Relaxed structures from a DFT study of Nb on In's site in free-standing monolayer InSe

They can include metastable forms and reference structures, such as a clean host or a free molecule. Learned potentials proposed many of the starting structures, and made any amorphous part.

A slab (In71NbSe72, charge +1, net moment 1 μB), relaxed in HSE06:
144
Lattice="24.2335 0 0 -12.1167 20.9868 0 0 0 21" pbc="T T F"
Se 20.17 2.339 7.819
Se 4.053 2.356 7.819
Se -2.019 5.847 7.828
Se -8.052 16.305 7.811
Se 12.098 16.3 7.818
Se -6.032 19.809 7.819
Se 6.051 19.814 7.842
Se 8.08 2.334 7.863
Se 12.114 2.332 7.856
Se 16.146 2.331 7.855
Se 2.017 5.837 7.855
Se 6.058 5.838 7.866
Se 10.095 5.833 7.861
Se 14.132 5.832 7.857
Se 18.17 5.836 7.854
Se -4.038 9.329 7.859
Se 0.002 9.329 7.866
Se 4.039 9.328 7.872
Se 8.074 9.33 7.865
Se 12.113 9.329 7.86
Se 16.154 9.329 7.854
Se -6.053 12.82 7.856
Se -2.014 12.824 7.861
Se 2.022 12.825 7.867
Se 6.059 12.827 7.873
Se 10.089 12.821 7.864
Se 14.135 12.823 7.86
Se -4.029 16.318 7.859
Se 0.005 16.32 7.862
Se 4.04 16.322 7.868
Se 8.073 16.326 7.86
Se -2.011 19.819 7.858
Se 2.021 19.819 7.862
Se -0.007 2.242 7.963
Se -10.165 19.858 7.973
Se 10.176 19.873 7.957
In 4.073 0.009 9.019
In 22.19 3.513 9.044
In 14.146 17.447 9.014
In 8.09 -0.001 9.105
In 12.122 0.004 9.114
In 16.154 0.002 9.11
In 20.182 0.008 9.06
In 2.018 3.498 9.057
In 6.068 3.508 9.108
In 10.104 3.504 9.114
In 14.129 3.502 9.111
In 18.16 3.505 9.099
In -4.043 6.998 9.105
In -0.008 6.999 9.109
In 4.04 7 9.121
In 8.083 7.002 9.12
In 12.116 6.997 9.115
In 16.148 7 9.11
In -2.02 10.495 9.117
In 2.02 10.497 9.123
In 6.06 10.494 9.125
In 10.095 10.487 9.119
In 14.135 10.486 9.112
In 18.173 10.488 9.112
In -8.071 13.982 9.101
In -4.034 13.984 9.112
In 0.002 13.99 9.119
In 4.037 13.991 9.125
In 8.077 13.991 9.122
In 12.111 13.979 9.106
In -6.052 17.483 9.089
In -2.01 17.488 9.114
In 2.019 17.489 9.12
In 6.053 17.492 9.116
In 10.098 17.496 9.068
In 0.001 -0.002 9.444
In 4.222 0.12 11.805
In 22.086 3.554 11.832
In 14.122 17.271 11.798
In 8.106 -0.001 11.909
In 12.123 0.005 11.915
In 16.147 0.004 11.912
In 20.112 0.057 11.853
In 2.129 3.54 11.853
In 6.097 3.529 11.913
In 10.11 3.505 11.914
In 14.126 3.504 11.911
In 18.138 3.516 11.901
In -0.009 6.991 11.909
In 4.042 7.004 11.924
In 8.087 7.006 11.92
In 12.116 6.997 11.916
In 16.145 7.002 11.91
In 20.185 7.004 11.908
In -2.02 10.494 11.916
In 2.017 10.496 11.923
In 6.06 10.495 11.926
In 10.094 10.483 11.919
In 14.136 10.482 11.912
In 18.172 10.487 11.912
In 12.106 13.95 11.91
In -8.065 13.97 11.906
In -4.035 13.987 11.911
In 0.001 13.99 11.92
In 4.036 13.993 11.924
In 8.075 13.99 11.924
In 10.11 17.412 11.866
In -6.06 17.487 11.891
In -2.014 17.487 11.913
In 2.019 17.488 11.919
In 6.058 17.496 11.916
Nb -12.093 20.983 12.339
Se -10.071 19.799 12.902
Se -0.038 2.336 13.079
Se 10.087 19.851 13.137
Se 4.064 2.346 13.189
Se 8.086 2.33 13.166
Se 12.117 2.333 13.174
Se 16.146 2.335 13.166
Se 20.167 2.344 13.168
Se -2.027 5.818 13.17
Se 2.011 5.81 13.174
Se 6.062 5.84 13.179
Se 10.098 5.831 13.174
Se 14.134 5.831 13.17
Se 18.169 5.835 13.163
Se -4.04 9.325 13.169
Se -0.003 9.315 13.169
Se 4.035 9.327 13.18
Se 8.077 9.329 13.182
Se 12.117 9.328 13.173
Se 16.155 9.328 13.172
Se -6.055 12.821 13.168
Se -2.02 12.824 13.173
Se 2.018 12.825 13.179
Se 6.059 12.831 13.18
Se 10.092 12.818 13.178
Se 14.14 12.822 13.162
Se -8.08 16.32 13.163
Se -4.051 16.329 13.156
Se 0 16.323 13.174
Se 4.047 16.33 13.174
Se 8.092 16.342 13.177
Se 12.114 16.3 13.181
Se -6.056 19.822 13.165
Se -2.013 19.819 13.171
Se 2.023 19.822 13.172
Se 6.066 19.832 13.174

A slab (In71NbSe72, net moment 2 μB), relaxed in HSE06:
144
Lattice="24.2335 0 0 -12.1167 20.9868 0 0 0 21" pbc="T T F"
Se 4.041 2.334 7.836
Se 8.077 2.332 7.839
Se 12.117 2.331 7.838
Se 16.156 2.331 7.84
Se 20.191 2.333 7.837
Se -2.017 5.831 7.831
Se 2.017 5.831 7.832
Se 6.058 5.829 7.839
Se 10.097 5.829 7.838
Se 14.137 5.829 7.838
Se 18.176 5.829 7.839
Se -4.038 9.326 7.839
Se 0 9.327 7.841
Se 4.039 9.327 7.841
Se 8.077 9.327 7.837
Se 12.117 9.327 7.836
Se 16.156 9.327 7.836
Se -6.058 12.826 7.837
Se -2.019 12.825 7.839
Se 2.02 12.825 7.84
Se 6.059 12.826 7.84
Se 10.097 12.825 7.838
Se 14.136 12.825 7.836
Se -8.075 16.325 7.828
Se -4.038 16.323 7.84
Se 0.001 16.323 7.84
Se 4.039 16.323 7.842
Se 8.075 16.324 7.831
Se 12.116 16.319 7.833
Se -6.058 19.819 7.829
Se -2.02 19.821 7.84
Se 2.021 19.821 7.841
Se 6.058 19.818 7.832
Se 0 2.253 7.903
Se -10.167 19.861 7.901
Se 10.166 19.861 7.904
In 8.072 -0.001 9.089
In 12.117 0 9.092
In 16.161 -0.001 9.091
In -2.002 3.49 9.066
In 2.001 3.489 9.066
In 6.056 3.496 9.091
In 10.097 3.497 9.091
In 14.136 3.497 9.091
In 18.178 3.496 9.092
In -4.035 6.992 9.09
In 0 6.993 9.09
In 4.035 6.992 9.09
In 8.077 6.996 9.091
In 12.117 6.996 9.09
In 16.156 6.996 9.09
In -6.058 10.493 9.089
In -2.02 10.493 9.092
In 2.02 10.494 9.093
In 6.059 10.493 9.092
In 10.097 10.493 9.089
In 14.137 10.494 9.088
In -8.079 13.996 9.086
In -4.039 13.991 9.091
In 0 13.991 9.093
In 4.039 13.991 9.094
In 8.079 13.996 9.089
In 12.117 13.994 9.088
In -10.096 17.509 9.062
In -6.061 17.491 9.087
In -2.019 17.489 9.092
In 2.019 17.489 9.094
In 6.061 17.491 9.09
In 10.096 17.509 9.065
In -8.095 20.974 9.064
In 8.094 20.975 9.067
In 0.001 0 9.428
In 4.069 0.02 11.86
In 8.079 0 11.888
In 12.117 0.001 11.891
In 16.155 0 11.89
In 20.167 0.02 11.863
In 2.049 3.513 11.863
In 6.066 3.503 11.889
In 10.099 3.498 11.889
In 14.135 3.498 11.89
In 18.168 3.502 11.89
In 22.185 3.513 11.862
In -4.038 6.997 11.889
In 0 6.991 11.889
In 4.039 6.997 11.889
In 8.079 6.997 11.889
In 12.117 6.996 11.888
In 16.155 6.997 11.888
In -6.059 10.493 11.887
In -2.019 10.494 11.89
In 2.019 10.494 11.891
In 6.059 10.493 11.89
In 10.097 10.492 11.888
In 14.137 10.492 11.886
In -8.077 13.991 11.885
In -4.039 13.991 11.889
In 0 13.991 11.891
In 4.039 13.992 11.892
In 8.077 13.991 11.889
In 12.117 13.983 11.886
In -6.062 17.491 11.886
In -2.019 17.489 11.89
In 2.02 17.489 11.892
In 6.063 17.491 11.89
In 10.1 17.455 11.861
In 14.134 17.455 11.858
Nb 0.001 0 12.317
Se 4.044 2.335 13.143
Se 8.081 2.331 13.144
Se 12.117 2.332 13.145
Se 16.153 2.332 13.145
Se 20.19 2.336 13.145
Se -2.021 5.828 13.146
Se 2.022 5.828 13.147
Se 6.06 5.833 13.144
Se 10.098 5.83 13.142
Se 14.136 5.83 13.142
Se 18.174 5.833 13.143
Se -4.04 9.328 13.142
Se 0 9.324 13.142
Se 4.04 9.328 13.144
Se 8.079 9.328 13.144
Se 12.117 9.328 13.141
Se 16.156 9.328 13.142
Se -6.059 12.825 13.141
Se -2.02 12.825 13.144
Se 2.02 12.825 13.145
Se 6.059 12.825 13.144
Se 10.096 12.823 13.142
Se 14.138 12.823 13.14
Se -8.081 16.322 13.142
Se -4.042 16.325 13.141
Se 0 16.323 13.145
Se 4.043 16.325 13.143
Se 8.082 16.322 13.146
Se 12.118 16.317 13.141
Se -6.059 19.823 13.145
Se -2.019 19.821 13.143
Se 2.02 19.821 13.145
Se 6.06 19.824 13.147
Se 0 2.379 13.172
Se -10.055 19.797 13.168
Se 10.058 19.797 13.17

A slab (In71NbSe72, charge -1, net moment 3 μB), relaxed in r2SCAN+rVV10:
144
Lattice="24.0428 0 0 -12.0214 20.8217 0 0 0 21" pbc="T T F"
Se 4.008 2.314 7.631
Se 12.024 2.315 7.648
Se 16.034 2.319 7.646
Se 10.02 5.785 7.647
Se 8.017 9.255 7.648
Se 6.012 12.725 7.644
Se 10.026 12.726 7.646
Se 4.009 16.195 7.648
Se 2.004 19.665 7.644
Se -0.008 2.218 7.732
Se 8.012 2.312 7.652
Se 20.041 2.3 7.683
Se -1.999 5.778 7.651
Se 1.998 5.775 7.651
Se 6.009 5.782 7.652
Se 14.03 5.786 7.651
Se 18.04 5.779 7.663
Se 0.001 9.249 7.66
Se 4.006 9.249 7.652
Se -4.006 9.25 7.662
Se 12.026 9.257 7.651
Se 16.032 9.256 7.655
Se -6.013 12.727 7.662
Se -2.004 12.724 7.656
Se 2.005 12.723 7.653
Se 14.025 12.733 7.663
Se -8.017 16.201 7.651
Se -4.011 16.197 7.66
Se 0 16.196 7.653
Se 8.021 16.203 7.663
Se 12.013 16.206 7.683
Se -10.104 19.706 7.732
Se -6.021 19.665 7.651
Se -2.008 19.667 7.652
Se 6.021 19.666 7.663
Se 10.089 19.706 7.689
In 12.022 -0.002 8.92
In 16.037 0.002 8.918
In 1.978 3.435 8.916
In -1.971 3.451 8.936
In 5.99 3.458 8.922
In 10.014 3.468 8.921
In 14.032 3.468 8.922
In 18.045 3.458 8.938
In -3.99 6.928 8.936
In 0.001 6.925 8.934
In 3.995 6.927 8.927
In 8.011 6.939 8.921
In 12.024 6.942 8.922
In 16.037 6.94 8.929
In -6.007 10.413 8.933
In -2.001 10.409 8.932
In 2.005 10.407 8.927
In 6.01 10.412 8.92
In 10.02 10.418 8.922
In 14.029 10.418 8.929
In -8.017 13.902 8.936
In -4.007 13.884 8.932
In 0.001 13.882 8.927
In 4.012 13.884 8.923
In 8.021 13.887 8.918
In 12.018 13.899 8.938
In -10.018 17.389 8.936
In -6.024 17.36 8.933
In -2.006 17.354 8.927
In 2.009 17.354 8.923
In 6.015 17.354 8.931
In 10.016 17.418 8.939
In -8.058 20.817 8.916
In -4.025 20.817 8.927
In 8.071 20.787 8.939
In 12.005 20.812 9.361
In 3.99 0.012 11.699
In 12.023 -0.001 11.704
In 16.031 0.007 11.698
In 20.111 0.008 11.734
In 2.005 3.449 11.7
In -1.978 3.457 11.717
In 6 3.464 11.708
In 10.017 3.469 11.705
In 14.031 3.471 11.706
In 18.042 3.468 11.72
In -3.989 6.931 11.721
In 0.006 6.928 11.721
In 3.997 6.935 11.712
In 8.013 6.94 11.705
In 12.024 6.942 11.706
In 16.037 6.943 11.713
In -6.006 10.413 11.717
In -1.998 10.411 11.716
In 2.008 10.411 11.712
In 6.011 10.412 11.704
In 10.022 10.416 11.706
In 14.032 10.417 11.713
In -8.013 13.902 11.721
In -4.005 13.885 11.716
In 0.004 13.883 11.711
In 4.016 13.888 11.708
In 8.022 13.879 11.698
In 12.025 13.891 11.72
In -10.017 17.38 11.717
In -6.019 17.363 11.721
In -2.001 17.355 11.712
In 2.014 17.355 11.708
In 6.032 17.364 11.715
In 10.062 17.412 11.734
In -4.017 20.815 11.712
Nb 11.689 20.63 12.188
Se 0.018 2.256 12.942
Se -10.058 19.709 12.941
Se 4.015 2.318 12.997
Se 8.018 2.315 12.979
Se 12.024 2.315 12.978
Se 16.025 2.316 12.987
Se 20.036 2.332 13.005
Se -1.995 5.786 13.007
Se 2.01 5.785 12.996
Se 6.014 5.786 12.979
Se 10.02 5.785 12.979
Se 14.027 5.786 12.982
Se 18.034 5.79 12.992
Se -4.003 9.255 12.989
Se 0.006 9.256 12.986
Se 4.013 9.257 12.984
Se 8.017 9.255 12.978
Se 12.025 9.254 12.981
Se 16.031 9.256 12.99
Se -6.008 12.727 12.989
Se -1.998 12.727 12.989
Se 2.01 12.729 12.982
Se 6.015 12.722 12.979
Se 10.019 12.72 12.987
Se 14.032 12.723 12.991
Se -8.008 16.2 13.007
Se -4.002 16.198 12.986
Se 0.007 16.198 12.982
Se 4.016 16.2 12.983
Se 8.032 16.179 12.963
Se 12.038 16.186 13.004
Se -6.006 19.669 12.996
Se -1.998 19.668 12.984
Se 2.004 19.67 12.979
Se 6.006 19.688 12.963
Se 9.752 19.511 13.369

A slab (In71NbSe72, charge -1, net moment 1 μB), relaxed in r2SCAN+rVV10:
144
Lattice="24.0428 0 0 -12.0214 20.8217 0 0 0 21" pbc="T T F"
Se 4.015 2.318 7.816
Se 8.016 2.315 7.821
Se 12.022 2.315 7.82
Se 16.029 2.316 7.82
Se 20.032 2.319 7.814
Se -1.999 5.786 7.809
Se 2.002 5.786 7.809
Se 6.013 5.785 7.821
Se 10.02 5.785 7.823
Se 14.027 5.785 7.823
Se 18.033 5.785 7.822
Se -4.006 9.253 7.823
Se 0.001 9.255 7.819
Se 4.008 9.252 7.82
Se 8.016 9.254 7.82
Se 12.023 9.255 7.823
Se 16.03 9.255 7.823
Se -6.012 12.726 7.824
Se -2.004 12.725 7.819
Se 2.004 12.724 7.816
Se 6.013 12.725 7.817
Se 10.02 12.724 7.819
Se 14.027 12.725 7.822
Se -8.009 16.198 7.81
Se -4.006 16.195 7.821
Se 0 16.196 7.817
Se 4.007 16.195 7.814
Se 8.012 16.196 7.803
Se 12.025 16.189 7.813
Se -6.009 19.663 7.81
Se -2.005 19.667 7.822
Se 2.005 19.667 7.819
Se 6.01 19.663 7.804
Se 0.003 2.229 7.879
Se -10.089 19.71 7.878
Se 10.094 19.709 7.871
In 8.009 0 9.094
In 12.022 0.002 9.095
In 16.036 0 9.089
In -1.98 3.46 9.064
In 1.987 3.461 9.065
In 6.011 3.471 9.097
In 10.019 3.471 9.097
In 14.026 3.471 9.097
In 18.035 3.469 9.095
In -4 6.935 9.093
In 0.002 6.939 9.09
In 4.004 6.936 9.092
In 8.015 6.942 9.097
In 12.023 6.942 9.098
In 16.031 6.942 9.098
In -6.01 10.412 9.098
In -2.002 10.412 9.095
In 2.004 10.411 9.093
In 6.012 10.411 9.093
In 10.018 10.412 9.096
In 14.027 10.413 9.098
In -8.016 13.89 9.094
In -4.006 13.882 9.096
In 0.001 13.882 9.092
In 4.008 13.882 9.089
In 8.018 13.888 9.088
In 12.022 13.885 9.095
In -10.015 17.377 9.063
In -6.011 17.354 9.091
In -2.003 17.352 9.095
In 2.005 17.352 9.091
In 6.014 17.353 9.083
In 10.017 17.376 9.056
In -8.031 20.811 9.066
In 8.035 20.809 9.057
In 0.001 0 9.429
In 20.014 0.016 11.844
In 22.017 3.482 11.85
In 10.021 17.325 11.843
In 14.024 17.327 11.849
In 4.03 0.016 11.852
In 8.016 0 11.882
In 12.023 0.001 11.883
In 16.029 0 11.877
In 2.029 3.482 11.851
In 6.02 3.476 11.884
In 10.021 3.471 11.885
In 14.025 3.471 11.884
In 18.027 3.475 11.883
In -4.006 6.941 11.881
In 0.001 6.936 11.879
In 4.008 6.941 11.881
In 8.016 6.943 11.884
In 12.023 6.942 11.886
In 16.03 6.943 11.886
In -6.011 10.411 11.885
In -2.002 10.411 11.882
In 2.004 10.411 11.88
In 6.012 10.411 11.881
In 10.018 10.411 11.884
In 14.027 10.412 11.886
In -8.013 13.882 11.882
In -4.006 13.883 11.883
In 0.001 13.882 11.88
In 4.008 13.882 11.877
In 8.015 13.882 11.876
In 12.023 13.875 11.882
In -6.014 17.355 11.881
In -2.003 17.352 11.882
In 2.005 17.352 11.878
In 6.016 17.355 11.872
Nb 0.004 0.003 12.304
Se 4.013 16.198 13.15
Se 12.021 16.195 13.15
Se 4.011 2.317 13.154
Se 8.018 2.313 13.161
Se 12.023 2.314 13.162
Se 16.028 2.312 13.159
Se 20.035 2.313 13.151
Se 0.001 2.357 13.197
Se -2.004 5.78 13.158
Se 2.006 5.781 13.159
Se 6.012 5.788 13.161
Se 10.019 5.785 13.16
Se 14.027 5.784 13.161
Se 18.034 5.786 13.162
Se -4.005 9.254 13.159
Se 0.001 9.251 13.155
Se 4.008 9.255 13.157
Se 8.015 9.256 13.161
Se 12.022 9.256 13.161
Se 16.03 9.255 13.163
Se -6.01 12.726 13.16
Se -2.002 12.725 13.158
Se 2.005 12.726 13.155
Se 6.012 12.727 13.154
Se 10.016 12.726 13.158
Se 14.028 12.725 13.162
Se -8.018 16.197 13.158
Se -4.009 16.197 13.157
Se 0.002 16.195 13.156
Se 8.019 16.197 13.151
Se -9.98 19.645 13.196
Se 9.985 19.646 13.186
Se -6.012 19.669 13.16
Se -2.002 19.665 13.159
Se 2.006 19.665 13.156
Se 6.015 19.668 13.153

A slab (In71NbSe72, charge -2, net moment 2 μB), relaxed in r2SCAN+rVV10:
144
Lattice="24.0428 0 0 -12.0214 20.8217 0 0 0 21" pbc="T T F"
Se -7.958 16.165 7.17
Se 11.964 16.159 7.206
Se 8.024 2.319 7.349
Se 8 9.238 7.342
Se 12.024 9.242 7.335
Se 16.042 9.235 7.347
Se -6.004 12.705 7.334
Se 9.989 12.699 7.325
Se 14.024 12.715 7.306
Se -3.993 16.196 7.323
Se 4.003 2.271 7.435
Se 12.043 2.311 7.371
Se 16.063 2.301 7.399
Se 20.069 2.282 7.391
Se -1.979 5.741 7.396
Se 2 5.753 7.381
Se 5.999 5.771 7.368
Se 10.024 5.778 7.358
Se 14.045 5.77 7.367
Se 18.059 5.757 7.396
Se -3.999 9.227 7.378
Se -0.002 9.235 7.383
Se 3.996 9.236 7.377
Se -1.999 12.715 7.352
Se 1.998 12.72 7.37
Se 5.996 12.718 7.361
Se 0.005 16.199 7.365
Se 4.012 16.199 7.379
Se 8.01 16.199 7.354
Se -10.042 19.635 7.407
Se -6.015 19.682 7.356
Se -1.988 19.674 7.358
Se 2.037 19.67 7.391
Se 6.07 19.666 7.408
Se 0.045 2.13 7.575
Se 10.202 19.713 7.574
In 6.003 3.444 8.646
In 10.019 3.46 8.632
In 8.005 6.928 8.625
In 12.032 6.938 8.623
In 16.051 6.934 8.641
In -6.007 10.412 8.629
In -2.004 10.408 8.641
In 1.997 10.404 8.647
In 6.007 10.402 8.63
In 10.012 10.403 8.605
In 14.031 10.424 8.596
In -8.02 13.94 8.558
In -4.017 13.891 8.604
In -0.01 13.883 8.635
In 4.005 13.881 8.642
In 8.017 13.892 8.62
In 12.01 13.92 8.553
In 14.042 17.224 8.592
In -6.055 17.336 8.566
In 10.071 17.33 8.632
In -2.019 17.354 8.625
In -4.022 20.819 8.624
In 0.011 20.816 8.646
In -1.939 3.398 8.676
In 1.995 3.433 8.706
In 18.091 3.436 8.674
In 14.05 3.458 8.65
In -3.969 6.911 8.664
In 0.013 6.91 8.665
In 3.989 6.911 8.655
In 2.007 17.349 8.65
In 6.037 17.345 8.659
In -8.076 20.732 8.717
In 4.061 20.805 8.673
In 8.121 20.791 8.697
In -11.788 20.672 9.243
In 12.006 13.928 11.339
In -8.11 14.075 11.345
In 13.681 17.803 11.34
In 7.94 0.015 11.403
In 6.009 3.482 11.423
In 10.017 3.465 11.416
In 14.045 3.462 11.433
In -3.982 6.94 11.45
In 3.987 6.925 11.443
In 8.012 6.947 11.408
In 12.033 6.948 11.406
In 16.046 6.95 11.424
In -2.023 10.433 11.425
In 1.988 10.417 11.431
In 6.005 10.409 11.414
In 10.013 10.414 11.387
In 14.03 10.444 11.378
In -6.039 10.471 11.412
In -4.058 13.926 11.388
In -0.032 13.896 11.42
In 3.995 13.887 11.427
In 8.011 13.89 11.407
In 6.023 17.349 11.444
In 10.038 17.316 11.424
In -6.146 17.403 11.356
In -2.065 17.369 11.408
In 1.983 17.353 11.434
In -0.012 20.818 11.431
In -1.97 3.413 11.455
In 18.079 3.447 11.46
In 1.996 3.451 11.485
In 0.004 6.931 11.453
In 4.059 20.804 11.459
In 8.14 20.818 11.482
In -8.324 20.816 11.562
Nb -11.364 20.456 12.163
Se 0.015 2.175 12.639
Se 10.018 12.713 12.646
Se -6.1 12.816 12.622
Se 14.013 12.759 12.615
Se -4.1 16.241 12.642
Se -8.234 16.395 12.554
Se -6.096 19.705 12.636
Se 10.213 19.654 12.627
Se 8.025 2.324 12.697
Se 12.028 2.317 12.698
Se 16.042 2.31 12.718
Se 4.053 2.385 12.742
Se -1.992 5.771 12.727
Se 6.026 5.809 12.7
Se 10.027 5.792 12.677
Se 14.034 5.789 12.691
Se 18.039 5.787 12.708
Se -4.036 9.287 12.689
Se -0.022 9.274 12.702
Se 4 9.263 12.694
Se 8.018 9.259 12.682
Se 12.03 9.269 12.66
Se 16.017 9.273 12.679
Se 1.977 12.739 12.695
Se 6 12.721 12.685
Se -2.052 12.758 12.681
Se 11.996 16.135 12.696
Se -0.046 16.212 12.688
Se 3.987 16.197 12.704
Se 7.994 16.172 12.717
Se -2.043 19.683 12.677
Se 2.006 19.669 12.703
Se 6.067 19.656 12.727
Se 20.055 2.309 12.776
Se 1.997 5.807 12.754
Se -9.718 19.968 13.83

A slab (In71NbSe72, charge -2, net moment 2 μB), relaxed in r2SCAN+rVV10:
144
Lattice="24.0428 0 0 -12.0214 20.8217 0 0 0 21" pbc="T T F"
Se 7.957 16.163 7.168
Se 12.08 16.157 7.203
Se 8 9.233 7.343
Se 12.019 9.238 7.331
Se 16.043 9.235 7.34
Se 6.002 12.703 7.327
Se 10.019 12.714 7.3
Se 14.054 12.697 7.322
Se 3.991 16.195 7.32
Se 3.972 2.279 7.394
Se 7.98 2.299 7.399
Se 12 2.309 7.372
Se 16.019 2.317 7.35
Se 20.04 2.269 7.439
Se -2.001 5.749 7.385
Se 1.977 5.738 7.397
Se 5.983 5.754 7.394
Se 9.997 5.767 7.365
Se 14.019 5.775 7.357
Se 18.045 5.769 7.369
Se -3.996 9.233 7.378
Se 0.001 9.232 7.383
Se 3.998 9.224 7.376
Se -5.996 12.715 7.36
Se -1.999 12.718 7.369
Se 1.998 12.713 7.35
Se -8.011 16.198 7.354
Se -4.013 16.197 7.38
Se -0.006 16.198 7.365
Se 10.04 19.632 7.404
Se -6.071 19.665 7.411
Se -2.037 19.668 7.392
Se 1.988 19.672 7.359
Se 6.014 19.68 7.354
Se -0.046 2.129 7.577
Se -10.204 19.711 7.576
In 12.032 13.918 8.549
In 18.04 3.442 8.649
In 14.024 3.457 8.633
In 7.991 6.932 8.638
In 12.01 6.936 8.621
In 16.038 6.926 8.625
In -1.998 10.402 8.647
In 2.004 10.405 8.64
In 6.007 10.411 8.623
In 10.011 10.423 8.59
In 14.031 10.401 8.602
In 18.036 10.4 8.629
In -8.018 13.889 8.618
In -4.005 13.879 8.642
In 0.009 13.881 8.634
In 4.017 13.889 8.6
In 8.019 13.937 8.553
In 10.001 17.223 8.59
In 6.053 17.334 8.564
In 13.971 17.327 8.631
In 2.019 17.352 8.624
In -0.011 20.814 8.647
In 4.022 20.816 8.624
In 1.937 3.396 8.678
In 5.951 3.433 8.674
In 22.047 3.43 8.711
In 9.992 3.456 8.65
In -3.99 6.909 8.657
In -0.014 6.908 8.667
In 3.969 6.908 8.663
In -6.038 17.343 8.659
In -2.008 17.347 8.651
In 8.075 20.728 8.717
In -8.123 20.788 8.7
In -4.062 20.803 8.674
In 11.783 20.669 9.242
In 12.035 13.925 11.335
In 8.108 14.072 11.34
In 10.363 17.802 11.339
In 16.103 0.013 11.403
In 9.997 3.46 11.433
In 14.026 3.463 11.417
In 18.033 3.479 11.426
In -3.988 6.923 11.446
In 3.981 6.937 11.449
In 7.996 6.948 11.421
In 12.009 6.946 11.404
In 16.03 6.945 11.408
In -6.006 10.407 11.414
In -1.989 10.414 11.431
In 2.023 10.43 11.424
In 10.012 10.442 11.372
In 14.029 10.411 11.384
In 6.038 10.469 11.407
In -8.012 13.887 11.406
In -3.996 13.885 11.427
In 0.031 13.894 11.42
In 4.057 13.924 11.384
In -6.023 17.347 11.445
In 14.003 17.313 11.424
In -1.984 17.35 11.434
In 2.064 17.366 11.408
In 6.145 17.401 11.354
In 0.012 20.816 11.432
In 1.969 3.411 11.457
In 5.964 3.445 11.46
In 22.048 3.448 11.49
In -0.004 6.929 11.455
In -8.142 20.815 11.486
In -4.059 20.803 11.46
In 8.327 20.812 11.565
Nb 11.366 20.455 12.165
Se 8.234 16.392 12.548
Se -0.013 2.175 12.648
Se 14.022 12.711 12.642
Se 6.1 12.814 12.618
Se 10.028 12.757 12.61
Se 4.1 16.238 12.64
Se -10.214 19.649 12.633
Se 6.095 19.701 12.635
Se 8.001 2.308 12.719
Se 12.014 2.316 12.698
Se 16.017 2.321 12.699
Se 19.989 2.382 12.744
Se 1.993 5.769 12.729
Se 6.004 5.785 12.707
Se 10.008 5.788 12.689
Se 14.014 5.791 12.676
Se 18.016 5.807 12.702
Se -4.001 9.262 12.695
Se 0.022 9.272 12.703
Se 4.038 9.285 12.686
Se 8.025 9.272 12.674
Se 12.011 9.267 12.656
Se 16.024 9.257 12.681
Se -6.002 12.719 12.685
Se -1.977 12.737 12.695
Se 2.053 12.756 12.679
Se 12.045 16.132 12.694
Se -7.996 16.169 12.716
Se -3.988 16.195 12.705
Se 0.046 16.21 12.688
Se -6.067 19.653 12.729
Se -2.006 19.666 12.704
Se 2.044 19.68 12.677
Se 3.988 2.307 12.776
Se -1.997 5.806 12.756
Se 9.718 19.969 13.832
